Calculated properties

compound & symmetry & system & theory & remark & result \\
\hline
In-Ga-O in the amorphous phase (In:Ga at. ratio 1:1) & - & Ga atom (bonded to 4 O at 1.81 to 1.89 Å), defect-free, quenched sample 5 & LAK on r2SCAN geometries & such values missed their lab check; a learned potential made the glass & C_Q (e²qQ/h) of ⁷¹Ga 21.3 MHz \\
the gas-phase protolysis SiHCl(OCH3)2 + CH3OH → SiH(OCH3)3 + HCl & - & - & ωB97M-V//ωB97X-D3(BJ) & - & enthalpy of reaction at 298 K -9.3 kJ/mol; reaction Gibbs free energy (T = 100 °C, p = 1 bar) -2.7 kJ/mol; reaction Gibbs free energy (T = 200 °C, p = 1 bar) -0.3 kJ/mol; reaction Gibbs free energy (T = 300 °C, p = 1 bar) 2.1 kJ/mol; reaction Gibbs free energy (T = 400 °C, p = 1 bar) 4.4 kJ/mol \\
amorphous In-Ga-Zn oxide (In:Ga:Zn = 3:1:2) & - & O atom (bonded to 3 In; 3.86 Å from the defect) at interstitial H (charge +1; as a hydroxyl; nearest metals In at 2.4 Å, In at 2.4 Å, Ga at 2.4 Å, Zn at 2.6 Å and Zn at 3.2 Å) & LAK on r2SCAN geometries & such values missed their lab check; a learned potential made the glass & oxygen-17 quadrupolar coupling C_Q 3.81 MHz \\
La2O3(0001) (hexagonal, hydroxylated, 10.0 OH/nm²) & - & O atom (in C3H7AlO; bonded to C and Al) of the adsorbed product of the step O-H* + O-AlMe(OiPr)* → (O)2Al(OiPr)* + CH4 (earlier: AlMe2(OiPr) monomer binds at O-H and loses Me as CH4), coverage 0.83 per nm² & HSE06 ΔSCF on r2SCAN+rVV10 geometries & its lab check passed, but had no case like this; one of several forms of this termination; the surface is metastable, as it has a lower form; the product may have lower forms; a little less sure, as it converged slowly & O 1s BE (vs. E_vac of the adsorbate-free surface, one-point calibration to experiment) 534.95 eV \\
amorphous In-Ga-Zn-O (In:Ga:Zn = 3:1:1) & - & In atom (with a share of the trapped electrons; neighbours O at 2.12, 2.23, 2.25 and 2.28 Å; H at 2.03 Å; nearest metal Ga at 2.76 Å; 1.98 Å from the defect) at an O vacancy with one H 2.8 Å away (charge -1; as H on metal; the missing O was bonded to 3 In and 1 Ga; the metals nearest to the vacant site are Ga at 1.4 Å, In at 2.0 Å, In at 2.5 Å, In at 3.6 Å and Ga at 3.9 Å) & r2SCAN meta-GGA & such values missed their lab check, which had only other elements; a learned potential made the glass; metals trap two of the electrons, and in HSE06 such forms are almost never as stable as charge +1 & nuclear quadrupole interaction constant C_Q(¹¹⁵In) 215 MHz; quadrupolar asymmetry parameter ηQ 0.50 \\
lithium tantalate & R3c, no. 161 & (01-12) cleavage through a layer of interstitial H, LiNbO3-type structure, 7.12 H per nm² or 2 per primitive cell of the plane, neutral cell, cut between atomic planes 1.03 Å apart, with Li outermost on one side and O on the other & r2SCAN meta-GGA & not checked against measurements & ideal cleavage strength (rigid separation) 17.2 GPa; relative change in cohesive strength (peak traction) vs. the pure crystal -29.2 % \\
reaction Ir(EtCp)(cod)* → Ir(EtCp)* + cod* on Ir(111) precovered with 3.7 NH per nm² & - & 1.61 nm² cell, cod: 1,5-cyclooctadiene & RPBE//rev-vdW-DF2 & the layer has a lower arrangement that the search missed; the search may have missed a lower arrangement of the layer; only an estimate, as no saddle converged; it binds differently on the clean surface; DFT didn't follow the whole path; the clean surface's value is doubtful & ΔETS relative to the clean surface (gas-phase reference for both) 0.93 eV \\
4H-silicon carbide & - & Ag_Si, 4H polytype, charge -2, spin 1/2, on the hexagonal site of Si, about C1 symmetry, nucleus: Ag with 4 C at 2.14 to 2.16 Å, part of the defect, 2.15 Å from the atom with the most spin & DD-PBE0 on HSE06 geometries & - & ∫(ρ↑ − ρ↓) dV over the atom's Voronoi cell 0.196 electrons \\
bare Ta(110) & - & Pt atom (in C8H13Pt; bonded to 3 C, and to 4 Ta of the surface) of reacted Pt(MeCp)Me3 (split into C8H13Pt (on Ta) and CH3 (on Ta)), coverage 0.81 per nm² & r2SCAN+rVV10 & other products may be lower & length of the shortest platinum–carbon bond 2.14 Å; longest Pt–C bond length 2.16 Å; closest Pt–Ta contact distance to the surface 2.65 Å; maximum bond length r_max(Pt–Ta_surf) 3.27 Å; height above the topmost non-hydrogen atom of the adsorbate-free surface 2.1 Å \\
α-quartz SiO2 & P3221 & C on O's site next to S on O's site, charge +1, spin 1/2, about C1 symmetry & DD-PBE0 on HSE06 geometries & - & total carbon spin population 0.77 electrons; total oxygen spin population 0.09 electrons; total sulfur spin population 0.08 electrons; total silicon spin population 0.06 electrons \\
clean (0001) surface of ruthenium & - & band of the symmetric C-H stretch of CH2 bonded to C and three Ru (one mode per cell) at the reacting site before the step ZnEt* → Zn* + Et* (earlier: ZnEt2 dissociates at its bond to Et), 1.0 nm² cell & r2SCAN+rVV10 & such values missed their lab check in r2SCAN+rVV10 & harmonic frequency 2373 1/cm; harmonic frequency with H replaced by D 1723 1/cm \\
SiO2 film on the Si(001) substrate in model 3 & - & added Cl atom (bonded to 1 Si at 2.03 Å; 5.5 Å into the amorphous SiO2 from the interface) at an O dangling bond (backed by one Si) with Cl in place of the O (charge 0; 5.5 Å into the amorphous SiO2 from the interface) in a stack & HSE06 hybrid DFT & one small model of the interface & ground-state Cl partial charge from intrinsic atomic orbitals -0.31 e \\
Sb2Te3 & - & recoiling Sb atom, tetradymite structure, bonded to 6 Te, 140-atom cell at 0 K, at r2SCAN+rVV10's lattice, kicked about 3° off [11-20], 43° from pointing at a bonded neighbour, on a line that passes 0.2 Å from the Sb atom 4.3 Å ahead, one trajectory after a recoil of 7.57 eV & RPBE on r2SCAN geometries & not checked against measurements & stored defect energy after relaxation 2.30 eV \\
InMe3 adsorbed on GaN(10-10), with one F on each top Ga and one H on each top N & - & coverage 1.01 per nm², intact & r2SCAN+rVV10 & at best metastable, as a reacted form is lower in r2SCAN+rVV10 & deformation energy of the substrate 0.05 eV; deformation energy of the adsorbate 0.06 eV; adsorbate-surface interaction energy E_int at the adsorbed geometry -1.04 eV; nonlocal vdW term of the adsorption energy -0.38 eV \\
hydroxylated (0001) surface of α-Al2O3 at a bridging OH coverage of 15.3 nm⁻² & - & band of the O-H stretch of hydrogen-bonded OH bonded to two Al (one mode per cell) at the reacting site after the step O-SiMe3* + Al2Me6 → O-Al2Me5* + SiMe4 (earlier: SiMe3(NMe2) binds at O-H and loses NMe2 as HNMe2), 1.4 nm² cell & DFT (PBEsol) & such values missed their lab check in r2SCAN+rVV10; the product may have lower forms & harmonic frequency 3410 1/cm \\
diamond cubic Si & Fd-3m & S on Si's site next to Sb on Si's site, in its lowest form at each charge & r2SCAN meta-GGA & - & relaxation volume ΔV_rel of the +1 charge state, Fermi energy at the valence band edge 11.0 Å3; V_rel (q = +1, EF = CBM) 8.2 Å3; rate of change of the formation energy with equibiaxial tensile strain in (001), charge +1, Fermi level at the top of the valence band -84 meV/%; strain sensitivity of the defect formation energy under [110] uniaxial tensile stress, signed minimum over orientations (q = +1, Fermi level at VBM) -87 meV/%; maximum strain derivative of the defect formation energy over orientations, uniaxial tension along [110], charge state +1, Fermi level at the VBM 8 meV/% \\
BN & F-43m & C on B's site next to interstitial H, charge +1, spin 1/2, about C3v symmetry & r2SCAN on HSE06 geometries & - & total boron spin population 0.11 electrons; total carbon spin population 0.46 electrons; total hydrogen spin population 0.11 electrons; total nitrogen spin population 0.32 electrons \\
gas-phase H-atom attack on Cu(dmap)2 that leaves Cu(CH3N(CH3)CH2C(CH3)O)(dmap) and releases H2 & - & dmap: 1-dimethylamino-2-propoxide & PBE0-D3(BJ)//ωB97X-D3(BJ) & the same calculation in ωB97M-V missed its lab check on transition metals' reaction enthalpies & enthalpy of reaction at 298 K -130.7 kJ/mol \\
the gas-phase insertion SiCl4 + GeH2 → GeH2ClSiCl3 & - & - & transition-state theory with Eckart tunneling on PBE0-D3(BJ)//ωB97X-D3(BJ) & the same calculation in ωB97M-V missed its lab check on rates; may be far slower at low pressure & common logarithm of the high-pressure limiting rate coefficient in cm³ molecule⁻¹ s⁻¹ at 100 °C -13.2; common logarithm of the high-pressure limiting rate coefficient in cm³ molecule⁻¹ s⁻¹ at 200 °C -13.2; common logarithm of the high-pressure limiting rate coefficient in cm³ molecule⁻¹ s⁻¹ at 300 °C -13.2; common logarithm of the high-pressure limiting rate coefficient in cm³ molecule⁻¹ s⁻¹ at 400 °C -13.2 \\
the reaction Al(C2H5)3* → Al(C2H5)2* + C2H5* on Al/Sc-terminated Al3Sc(111) precovered with 6.9 Br per nm² & - & 1.16 nm² cell & RPBE//rev-vdW-DF2 & - & transition-state energy relative to the gas-phase reactant 1.49 eV \\
trimolybdenum silicide & Pm-3n, no. 223 & Ge solute, rich limits set by the pure elements or spontaneous vacancies, ignoring other compounds & optB86b-vdW on r2SCAN geometries & the same calculation in r2SCAN missed its lab check; this route is in doubt & Q (V_Mo mechanism, equilibrium, Mo-rich, from the most stable site) 6.28 eV; activation energy for Mo-vacancy-mediated diffusion at equilibrium under Si-rich conditions, referenced to the most stable site 4.25 eV \\
HfZrO4 & Pc & Si on Hf's site next to Ta on Hf's site, polar orthorhombic phase, Hf and Zr in alternate (001) planes, charge 0, spin 1/2, about C1 symmetry, nucleus: Zr with 7 O at 2.06 to 2.26 Å, 3.35 Å from the atom with the most spin & HSE06 hybrid DFT & this charge is never the stable one & ∫(ρ↑ − ρ↓) dV over the atom's Voronoi cell 0.016 electrons; PAW-sphere s spin population of the atom 0.003 electrons; integrated d spin density inside the atomic PAW sphere 0.013 electrons \\
monoclinic hafnium oxide & - & Nb_Hf–H_i complex, charge -1, spin 1/2, about C1 symmetry, nucleus: O with 3 Hf at 2.08 to 2.22 Å, 1 H at 2.14 Å and 1 Nb at 2.18 Å, 2.18 Å from the atom with the most spin & PBEsol on HSE06 geometries & - & isotropic ¹⁷O hyperfine constant A_iso 3.52 MHz; A_dip(¹⁷O) (A∥ = A_iso + 2A_dip) -3.00 MHz; nuclear quadrupole coupling constant of ¹⁷O -1.40 MHz; ∫(ρ↑ − ρ↓) dV over the atom's Voronoi cell 0.028 electrons \\
non-crystalline Y2Si2O7 & - & reaction Si-O + NH3 → Si-NH2 + H-O of one molecule with one Si-O bond, at one 1.64 Å bond picked as typical, with the attacked Si bonded to 4 O, and the leaving O to 2 Si and 1 Y at angles of 101° and 121° to the bond & PBE0-D3(BJ) on r2SCAN+rVV10 geometries & a learned potential made the glass & computed Γ-point band gap of the cell before the molecule is introduced 6.71 eV; computed band gap Eg of the simulation cell (Γ point, pre-reactive complex) 6.72 eV; computed Γ-point electronic gap of the cell in the reaction's final state 6.57 eV \\
a Si dangling bond (backed by three O) with Al in place of the Si near the interface of SiO2 on Si0.5Ge0.5(001) strained to Si & - & 3.2 Å into the amorphous SiO2 from interface 2 & r2SCAN meta-GGA & one site in one model; shallow levels aren't counted & equilibrium defect charge state across the full band gap of Si0.5Ge0.5 0.00 e \\
2H-aluminum nitride & - & Sc_Al–V_N complex, charge -2, spin 1/2, about C1 symmetry, nucleus: Al with 4 N at 1.85 to 1.90 Å, 5.28 Å from the atom with the most spin & HSE06 hybrid DFT & - & ²⁷Al quadrupolar coupling constant -3.60 MHz; electric field gradient asymmetry parameter 0.57; ∫(ρ↑ − ρ↓) dV over the atom's Voronoi cell 0.009 electrons; PAW-sphere s spin population of the atom 0.003 electrons; l = 1 component of the spin population in the atom's PAW sphere 0.003 electrons; integrated d spin density inside the atomic PAW sphere 0.001 electrons \\
baddeleyite (zirconia) & - & F_O–Hf_Zr complex, charge 0, spin 1/2, on the O site with 3 Zr at a mean 2.09 Å, about C1 symmetry, nucleus: O with 4 Zr at 2.14 to 2.28 Å, 2.21 Å from the atom with the most spin & DD-PBE0 on HSE06 geometries & - & isotropic ¹⁷O hyperfine constant A_iso 1.33 MHz; A_dip(¹⁷O) (A∥ = A_iso + 2A_dip) -6.03 MHz; nuclear quadrupole coupling constant of ¹⁷O -0.47 MHz; ∫(ρ↑ − ρ↓) dV over the atom's Voronoi cell 0.070 electrons \\
gas-phase dissociative ionization e⁻ + V(NMe2) → V + NMe2⁺ (rearranged) + 2 e⁻ & - & - & CCSD(T)//ωB97X-D3(BJ) & not checked against measurements; a ground state's spin is unsure & thermochemical threshold at 0 K 8.72 eV \\
ZB gallium arsenide & - & As_i, net spin 0 μB at charge +1 and 1 μB at charge 0, in a metastable form at charge +1 & HSE06 hybrid DFT & such barriers missed their lab check, and real ones can be far lower & classical electron capture barrier at charge +1 from the configuration coordinate diagram 1.35 eV; Marcus-theory energy barrier to electron capture, initial charge +1 0.93 eV; classical hole capture barrier at charge 0 from the configuration coordinate diagram 0.06 eV; Marcus-theory energy barrier to hole capture, initial charge 0 0.05 eV \\
orthorhombic Hf0.5Zr0.5O2 sandwiched between two TiN(111) electrodes & - & O atom (bonded to 2 Hf at 2.06 to 2.24 Å and 2 Zr at 2.19 to 2.25 Å; 3.3 Å from the defect's centre; 4.1 Å into the orthorhombic Hf0.5Zr0.5O2 from the electrode's outer plane that the polarization points towards) at interstitial O (1.4 Å outside the electrode's outer plane that the polarization points towards) in a stack & r2SCAN meta-GGA & one small model of the interface; the stack's own moments are left out & Bader atomic charge QB(O) in the electronic ground state -1.41 e \\
clean β-Ga2O3(010) surface & - & surface Ga atom (bonded to 3 O, and to C of the adsorbate; 0.2 Å below the adsorbate-free surface's top heavy atom) beside reacted hexafluorobutadiene (split into F (on Ga) and C4F5 (on Ga and O)), coverage 0.73 per nm² & HSE06 ΔSCF on r2SCAN+rVV10 geometries & its lab check passed, but had no case like this; the surface is metastable, as it has a lower form; other products may be lower & Ga 2p3/2 binding energy shift relative to the substrate peak -0.36 eV \\
C_Si defect near the SiO2/4H-SiC interface, polar-face model 3 & - & 3.2 Å into the 4H-SiC from interface 1, the Si face, (0001), of 4H-SiC against SiO2, at a site bonded to 4 C & TASK & one site in one model; one charge is only metastable; the same calculation in HSE06 missed its lab check & +1/0 CTL referenced to the 4H-SiC VBM -0.12 eV \\